crystal  symmetry  theory  remark  result
Cs<sub>2</sub>LaAgI<sub>6</sub>  #164  hybrid DFT (HSE06)  without LO-TO splitting  highest zone-center phonon 145 cm⁻¹
InAl<sub>3</sub>AsSb<sub>3</sub>  #160  PET-OMat-S (machine-learned potential)  -  elastic constant C44 23.84 GPa; Poisson's ratio (Hill average) 0.269; Vickers hardness (empirical estimate) 4.042 GPa; longitudinal speed of sound in a polycrystal 4.376 km/s; transverse speed of sound in a polycrystal 2.462 km/s; elastic Debye temperature 262.8 K
scheelite-type SrMoO4  I41/a  TASK  -  calculated band gap 4.63 eV
TiCr<sub>3</sub>N<sub>4</sub>  #221  AM05  not the ground state  density of states within about 0.4 eV of the Fermi level 0.692 states/eV per atom; spin polarisation near the Fermi level 49.57 %; largest spin moment on one atom 2.376 μB
P2Se3  P21/m  PET-OMAD-S (machine-learned potential)  without LO-TO splitting  highest zone-center phonon 357 cm⁻¹
AgIn<sub>2</sub>  #225  rSCAN  -  density of states within about 0.2 eV of the Fermi level 0.348 states/eV per atom; mean Fermi velocity 13.04 10⁵ m/s
CsMgCuSe<sub>2</sub>  #67  DFT (PBEsol)  -  calculated smallest direct gap 2.006 eV
MgBeGe2As4  I-4  HSE12s  -  volume 22.1 Å³ per atom
AlMo<sub>5</sub>  #65  hybrid DFT (HSE06)  -  formation energy -0.06 eV per atom
MgHg<sub>3</sub>Te<sub>4</sub>  #156  DFT (r2SCAN)  -  volume 35.1 Å³ per atom
Ga2B3As3Sb2  Imm2  DFT (r2SCAN)  -  density 5.612 g/cm³; mean distance to the nearest neighbour 2.273 Å; lattice constant a 3.733 Å; lattice constant b 3.752 Å; lattice constant c 27.05 Å; mean distance from the B site to its 4 nearest neighbours 2.233 Å
BeZnTe<sub>2</sub>  #115  DFT (r2SCAN)  -  density 5.359 g/cm³; mean distance to the nearest neighbour 2.517 Å; mean distance from Zn to its 4 nearest neighbours 2.622 Å; mean distance from Be to its 4 nearest neighbours 2.482 Å
Pd8CuAu  Cmmm  DFT (r2SCAN)  -  density 12.42 g/cm³; mean distance to the nearest neighbour 2.737 Å; lattice constant a 3.875 Å; lattice constant b 19.85 Å; lattice constant c 3.866 Å; mean distance from Cu to its 12 nearest neighbours 2.751 Å
HfRh<sub>2</sub>Pt  #123  DFT (r2SCAN)  -  lowest optical phonon at the zone centre (negative if imaginary) 120.5 cm⁻¹
Ta<sub>2</sub>NbWC<sub>3</sub>  #160  DFT (PBEsol)  -  formation energy -0.48 eV per atom
Ag2CdGeSe3S  Cm  hybrid DFT (HSE06)  doubtful: it includes the strain energy of another functional's geometry  energy of mixing from Ag2CdGeS4 and Ag2CdGeSe4 in the I-42m structure 2.087 meV/atom